r²SCAN+rVV10 gives Cs3BAs2 (C2/c) a magnetic moment of 0.0 μB/atom.

r2SCAN gives Mn3GeC (Pm-3m) a magnetic moment of 0.0 μB/atom.

r2SCAN gives GaSnO3 (P-31m) a magnetic moment of 0.0 μB/atom.

r2SCAN predicts that 6H-perovskite Ru2CaBa3O9 has a magnetic moment of 0.0 μB/atom.

r2SCAN gives NaYPd6O8 (Pm-3) a magnetic moment of 0.0 μB/atom.

r2SCAN predicts that trigonal GdZnGaGe2 (gadolinium zinc gallium germanide) (P3m1) (remark: the magnetic order is undecided) has a magnetic moment of 1.4 μB/atom.

r2SCAN predicts that rhombohedral Mg3Si9B36C (R3m) has a magnetic moment of 0.0 μB/atom.

r2SCAN predicts that MgZnSe2 (I-42d) has a magnetic moment of 0.0 μB/atom.

HSE06 gives corundum-type In2O3 (R-3c) a magnetic moment of 0.0 μB/atom.

HSE06 gives cubic ScGaO3 (scandium gallium oxide) (Pm-3m) a magnetic moment of 0.0 μB/atom.

r2SCAN predicts that tetragonal ScRu2Si2 (scandium ruthenium silicide) (I4/mmm) has a magnetic moment of 0.0 μB/atom.

r2SCAN gives rhombohedral NaIO3 (R3m) a magnetic moment of 0.0 μB/atom.